Computed values

In2SeI4 (I4/mmm) by LAK => volume 45.1 Å³ per atom
tetragonal PtAu<sub>2</sub>Al (I-4m2) by DFT-PBEsol => lowest optical phonon at the zone centre (negative if imaginary) 60.80 cm⁻¹
BaSr2O3 (P-3m1) by TASK (remark: doubtful) => hole mass (harmonic mean over directions) 1.258 m_e
tetragonal Pd<sub>5</sub>AuCu<sub>2</sub> (I4/mmm) by DFT-PBEsol => lowest optical phonon at the zone centre (negative if imaginary) 63.80 cm⁻¹, resistivity from phonons at 300 K (along c) 6.846 μΩ cm
trigonal Hf<sub>2</sub>C (P-3m1) by LAK => density of states within about 0.2 eV of the Fermi level 0.614 states/eV per atom, mean Fermi velocity 3.774 10⁵ m/s
orthorhombic Bi<sub>2</sub>O<sub>3</sub> (Fdd2) by DFT-PBEsol => density 6.534 g/cm³, mean distance to the nearest neighbour 2.140 Å, lattice constant a 3.590 Å, lattice constant b 22.12 Å, lattice constant c 11.93 Å, mean distance from the Bi site to its 3 nearest neighbours 2.145 Å [expt.: Bi2O3 (bismite, P21/c): density = 9 g/cm³]
Ti2Sn (Cmmm) by AM05 => density of states within about 0.2 eV of the Fermi level 1.120 states/eV per atom
monoclinic Ba<sub>2</sub>MgCdZn<sub>2</sub>Se<sub>6</sub> (C2/m) by DFT (LDA) => volume 24.1 Å³ per atom
monoclinic Mg<sub>2</sub>Zn<sub>2</sub>SeS<sub>3</sub> (C2) by DFT-HSE06 (remark: doubtful: it includes the strain energy of another functional's geometry) => energy of mixing from MgZnSe2 and MgZnS2 in the I-42d structure 4.679 meV/atom
ScHf2NbO8 (I-4) by DFT-PBEsol => bulk modulus 188 GPa
monoclinic Ga<sub>3</sub>InAsSb<sub>2</sub>P (Pm) by HSEsol (remark: doubtful: the cell isn't fully relaxed) => calculated band gap 0.75 eV
monoclinic AlScO<sub>3</sub> (P2<sub>1</sub>/m) by PET-OMat-S (machine-learned potential) (remark: without LO-TO splitting) => top optical phonon 821 cm⁻¹
cubic MgSnF<sub>6</sub> (Fm-3m) by DFT-HSE06 => calculated band gap 7.56 eV
rhombohedral Cd<sub>4</sub>ZnSe<sub>2</sub>Te<sub>3</sub> (R3m) by PET-MAD-S 1.6+D3(BJ) (machine-learned potential) (remark: without LO-TO splitting) => top optical phonon 220 cm⁻¹
hexagonal ordered CaSe<sub>0.5</sub>Te<sub>0.5</sub> (P-6m2) by DFT-HSE06 => calculated smallest direct gap 3.253 eV
orthorhombic TiWGe<sub>2</sub>Si<sub>2</sub> (F222) by r2SCAN+SOC => energy of formation -0.21 eV per atom